DFT results

Formula; Space group; Functional; Drude plasma frequency [eV]; Root-mean-square Fermi velocity [×10⁵ m/s]; Figure of merit ρ_0λ [×10⁻¹⁶ Ω m²]; Plasma frequency along the direction where it is lowest [eV]; ħω_p (max) [eV]; Electrical resistivity times electron mean free path (ρ·λ) for transport along the best axis [×10⁻¹⁶ Ω m²]
Ca3Ga3PdSn2; P-62m, hexagonal; r2SCAN; 3.71; 6.37; 24.1; 3.33; 3.89; 23.5
diindium selenide; I41/amd, tetragonal; r2SCAN+rVV10; 2.98; 5.85; 39.8; 2.84; 3.24; 37.5